Simulation summary

triniobium aluminide (Pm-3n), free-standing [110] nanowire (d = 0.46 nm), 7-atom Al2Nb5 repeat unit, axial transport at 300 K
functional: PBEsol on rescaled r2SCAN geometries
remark: not checked against measurements
ballistic conductance at E − E_F = -0.2 eV: 0.725 G₀
ballistic conductance at E − E_F = -0.1 eV: 1.23 G₀
ballistic conductance at E − E_F = +0.1 eV: 0.968 G₀
ballistic conductance at E − E_F = +0.2 eV: 0.680 G₀